r2SCAN-D4/SMD//B3LYP-D4 with 12 explicit outer waters gives the aqueous equilibrium C3H12N2²⁺ ⇌ C3H11N2⁺ + H⁺ (ligand, in any protonation state: 1,3-diaminopropane) (remark: the method's mean absolute error on like measurements is 2.0 log units; a structure keeps a stray imaginary mode) an acid dissociation exponent at 25 °C of 8.1.

r2SCAN-D4/SMD//B3LYP-D4 with 12 explicit outer waters predicts that the aqueous equilibrium [Ir(OH)4(H2O)2] ⇌ [Ir(OH)5(H2O)]⁻ + H⁺ (remark: the same calculation in ωB97M-V/SMD missed its lab check; the method's mean absolute error on like measurements is 2.6 log units) has an acid dissociation exponent at 25 °C of 4.8.

ωB97M-V/C-PCM//B3LYP-D4 with no outer waters and a literature proton hydration energy gives H2O uptake by the [Ge(HO2)(OH)4]⁻ anion in aqueous solution yielding the [Ge(HO2)(OH)5]²⁻ dianion and H⁺ (ligand, in any protonation state: peroxide) (remark: the same calculation in ωB97M-V/SMD missed its lab check) an acid dissociation exponent at 25 °C of 22.2.

ωB97M-V/C-PCM//B3LYP-D4 with no outer waters and a literature proton hydration energy gives the dissociation of [Pb(NH3)(H2O)5]²⁺ into [Pb(NH3)(OH)(H2O)2]⁺, H⁺ and 2 H2O in water (remark: the same calculation in ωB97M-V/SMD missed its lab check) an acid dissociation exponent at 25 °C of 3.5.

ωB97M-V/C-PCM//B3LYP-D4 with no outer waters and a literature proton hydration energy gives the dissociation of C4H6O6 into H⁺ and C4H5O6⁻ in aqueous solution (ligand, in any protonation state: L-tartrate) (remark: the same calculation in ωB97M-V/SMD missed its lab check) an acid dissociation exponent at 25 °C of 3.2.

ωB97M-V/SMD//B3LYP-D4 with 12 explicit outer waters gives the aqueous equilibrium [Pb(NH3)2(H2O)2]²⁺ + H2O ⇌ [Pb(NH3)2(OH)(H2O)2]⁺ + H⁺ (remark: this method missed its lab check; the method's mean absolute error on like measurements is 1.6 log units) an acid dissociation exponent at 25 °C of 6.1 and a standard reaction Gibbs energy at 25 °C of 34.7 kJ/mol.

ωB97M-V/SMD//B3LYP-D4 with 12 explicit outer waters predicts that the dissociation of aqueous [TiCl3(OH)(H2O)2] into H⁺ and [TiOCl3(H2O)2]⁻ (remark: this method missed its lab check; the method's mean absolute error on like measurements is 1.6 log units) has an acid dissociation exponent at 25 °C of 1.4 and a standard reaction Gibbs energy at 25 °C of 8.2 kJ/mol.

r2SCAN-D4/SMD//B3LYP-D4 with no outer waters and a literature proton hydration energy gives the dissociation of aqueous [MoO2(H2PO4)(OH)(H2O)2] into H⁺ and [MoO2(HPO4)(OH)(H2O)2]⁻ (ligand, in any protonation state: phosphate) (remark: the same calculation in ωB97M-V/SMD missed its lab check; the method's mean absolute error on like measurements is 4.0 log units) an acid dissociation exponent at 25 °C of -1.7.

PBE0-D3(BJ)/SMD//B3LYP-D4 with 12 explicit outer waters gives the dissociation of aqueous [MoO2(O2)(H2O)2] into [MoO2(O2)(OH)]⁻, H⁺ and H2O (ligand, in any protonation state: peroxide) (remark: the same calculation in ωB97M-V/SMD missed its lab check; the method's mean absolute error on like measurements is 2.2 log units) an acid dissociation exponent at 25 °C of 0.1.

ωB97M-V/SMD//B3LYP-D4 with 12 explicit outer waters gives the proton dissociation step [MoCl(H2O)5]^2+ <=> [MoCl(OH)(H2O)4]^+ + H^+ in water (remark: this method missed its lab check; the method's mean absolute error on like measurements is 1.6 log units) an acid dissociation exponent at 25 °C of 5.0 and a standard reaction Gibbs energy at 25 °C of 28.4 kJ/mol.

LC-ωPBE-D3(BJ)/SMD//B3LYP-D4 with no outer waters and a literature proton hydration energy predicts that the dissociation of aqueous [ZrF2(OH)2(H2O)2] into H⁺ and [ZrF2(OH)3(H2O)]⁻ (remark: the same calculation in ωB97M-V/SMD missed its lab check; the method's mean absolute error on like measurements is 4.1 log units) has an acid dissociation exponent at 25 °C of 9.7.

PBE0-D3(BJ)/SMD//B3LYP-D4 with 12 explicit outer waters predicts that [Fe(C2H5NO2)(OH)(H2O)4]²⁺ = [Fe(C2H4NO2)(OH)(H2O)3]⁺ + H2O + H⁺ (aqueous) (ligand, in any protonation state: glycinate) (remark: the same calculation in ωB97M-V/SMD missed its lab check; the method's mean absolute error on like measurements is 2.2 log units) has an acid dissociation exponent at 25 °C of 0.1.